Within PET-OMat-S (machine-learned potential), Fe3AlSiGe in #129 is found to have a shear modulus (Hill average) of 99.04 GPa, a Young's modulus (Hill average) of 254.3 GPa, a highest zone-centre vibration of the computed cell of 373.4 cm⁻¹, an energy relative to the P4/mmm order of -1.618 meV/atom, a Poisson's ratio (Hill average) of 0.284 and a longitudinal speed of sound in a polycrystal of 6.751 km/s.
HfTiSb in P-62m was studied in PBEsol, where its energy of formation equals -0.54 eV/atom.
Zr3VSe8 in #166 was studied in HSE06, where its net moment equals 0.13 μB/atom.
Y2Co8SiGe in #71 was studied in PBEsol, where its volume equals 13.2 Å³/atom.
Within HSE06, ZrAgAl in P-62m is found to have an elastic constant C33 of 177.6 GPa, an elastic constant C44 of 78.46 GPa, a Poisson's ratio (Hill average) of 0.278, a longitudinal speed of sound in a polycrystal of 5.500 km/s, a transverse speed of sound in a polycrystal of 3.050 km/s and an elastic Debye temperature of 380.9 K.
Mn4CoAl5 in P4/mmm was studied in AM05, where its net moment equals 0.90 μB/atom.
MgLaYO4 in #39 was studied in PBEsol, where its energy of formation equals -3.28 eV/atom.
Within PET-MAD-S 1.6 (machine-learned potential), Nb3V2W3 in #71 is found to have a bulk modulus of 163 GPa.
Ba4W2SO7 in #12 was studied in PET-MAD-S 1.6 (machine-learned potential), where its lowest optical phonon at the zone centre (negative if imaginary) equals 73.91 cm⁻¹.
Within r2SCAN, Ti4Si3Ge in #10 is found to have a volume of 14.9 Å³/atom.
Gd3NbO7 in #20 was studied in PBEsol, where its lattice constant a equals 7.548 Å, its lattice constant b equals 10.55 Å, its lattice constant c equals 7.478 Å, its density equals 7.546 g/cm³ and its mean distance to the nearest neighbour equals 2.102 Å.
NaLiVF6 in P312 was studied in OFR2, where its net moment equals 0.11 μB/atom.